First-principles data

CuAsSe (Pnma, #62), neutral V_{Cu}, vs. pure elements, 24 atoms/cell; HSE06 (remark: doubtful: it includes the strain energy of another functional's geometry); defect formation energy: 0.8 eV
Mg4Pt5Al (P4/mmm), neutral Pt-on-Mg antisite (site 1 of 2), 40-atom cell, from the pure elements; PET-OMat-S (machine-learned potential); defect formation energy: 1.4 eV
CrPSe₄ (P1̄, #2), neutral Liᵢ, vs. pure elements, 36 atoms/cell; LDA (remark: doubtful: it includes the strain energy of another functional's geometry); defect formation energy: -1.4 eV
ZnPd₆W (P4/mmm, #123), neutral V_{Pd} (next to 8 Pd, 2 W and 2 Zn), vs. pure elements, 32 atoms/cell; r²SCAN; defect formation energy: 1.9 eV
ZnCd₂MgS₄ (I4̄, #82), neutral Zn_{Mg}, vs. pure elements, 32 atoms/cell; MACE-MPA-0 (machine-learned potential); defect formation energy: 1.3 eV
GaBPAs (R3m, #160), neutral V_{P}, -1.2% biaxial strain in the (0001) plane of the ordered structure, 28-atom supercell, referenced to the pure elements; PET-OMat-S (machine-learned potential); defect formation energy: 1.3 eV
MgBaS₂O₈ (R3̄, #148), neutral V_{Ba}, vs. pure elements, 48 atoms/cell; BLYP (remark: doubtful: it includes the strain energy of another functional's geometry); defect formation energy: 10.6 eV
Al₃Ag₂Sr (P6/mmm, #191), neutral V_{Al}, vs. pure elements, 36 atoms/cell; PBEsol; defect formation energy: 1.4 eV